DFT results

r²SCAN predicts that interstitial Cl in Ti2CN (I41/amd) (another low site, Cl takes a site of N and pushes that atom out, Cl next to 6 Ti and 7 C and 4 N, one N atom moved from its own site to a site of C, host C displaced off the lattice sites, 0.03 Å from the nearest ideal N site) has a vibrational energy ħω of Cl in the fixed host (lowest of three modes) of 40 meV, a vibrational energy ħω of Cl in the fixed host (middle of three modes) of 42 meV and a vibrational energy ħω of Cl in the fixed host (highest of three modes) of 44 meV. r²SCAN predicts that interstitial Cl in V (Im-3m) (most stable site, Cl next to 6 V) (remark: run without spin, though r2SCAN would give the crystal moments) has a vibrational energy ħω of Cl in the fixed host (lowest of three modes) of 45 meV, a vibrational energy ħω of Cl in the fixed host (middle of three modes) of 45 meV and a vibrational energy ħω of Cl in the fixed host (highest of three modes) of 59 meV.